Calculated properties

We ran LDA on ScCu4Al (space group F-43m) and found that its volume is 12.9 Å³ per atom.

When Ba3RhO6 (space group C2/m) is calculated with PBEsol+SOC (remark: not the ground state), the magnetic moment is 0.29 μB per atom.

When AuAsSe (space group Cm) (keeping the AuAsTe lattice) is calculated with HSE06+D3(BJ), the density of states within about 0.2 eV of the Fermi level is 0.199 states/eV per atom.

When ordered HgS0.6Te0.4 (space group I-4m2) is calculated with PBEsol, the bulk modulus is 52 GPa.

When RbIrS2 (space group R-3m) is calculated with PET-OMAD-S (machine-learned potential), the lowest optical phonon at the zone centre (negative if imaginary) is 78.96 cm⁻¹, the mean lattice thermal conductivity at 300 K is 7.210 W/(m K), the lattice thermal conductivity across the c axis at 300 K is 9.690 W/(m K), the lattice thermal conductivity along the c axis at 300 K is 2.250 W/(m K) and the mean lattice thermal conductivity at 300 K with a single isotope of each element is 7.317 W/(m K).

When NdHI2 (space group P6_3/mmc) is calculated with MS-PBEl (remark: doubtful: the cells may be in different spin or electronic states, so their differences needn't come from the stated change), the largest spin moment on one atom is 2.723 μB.

When ordered In0.2Ga0.8P0.2As0.8 (space group R3m) (under 3 GPa) is calculated with DD-r²SCANH, the calculated smallest direct gap is 1.187 eV.

When BaMgTe2 (space group R-3m) is calculated with r2SCAN, the calculated band gap is 1.80 eV.

We ran r2SCAN on magnesium nitride (space group P6_3/mmc) (biaxial ε_∥ = +1%, (0001) plane) and found that its strain normal to the (0001) plane is -0.448 %.

When kesterite Cu2ZnGeTe4 is calculated with r2SCAN, the formation energy is -0.23 eV per atom.

We ran r2SCAN on triclinic magnesium pyrovanadate (remark: without LO-TO splitting) and found that its highest zone-center phonon is 1040 cm⁻¹.

When PbCdSn2Se4 (space group P2/m) is calculated with MACE-MPA-0 (machine-learned potential), the lowest optical phonon at the zone centre (negative if imaginary) is 33.96 cm⁻¹.

When TiSn2S5Se (space group P3m1) is calculated with r²SCAN+D3(BJ), the lattice constant a is 3.605 Å, the lattice constant c is 17.80 Å, the density is 4.346 g/cm³ and the mean distance to the nearest neighbour is 2.532 Å.

We ran HSE12s on ordered In0.2Ga0.8Sb (space group R3m) (under 1.5 GPa) and found that its calculated smallest direct gap is 0.667 eV.

We ran PBEsol on KBiTi2O6 (space group P4mm) (remark: doubtful: two programs disagree under PBEsol) and found that its birefringence (extraordinary less ordinary index) is -0.094.

We ran r2SCAN on Ba3Sr3AsP2Br3 (space group Cm) (remark: doubtful) and found that its hole mass (harmonic mean over directions) is 2.665 m_e.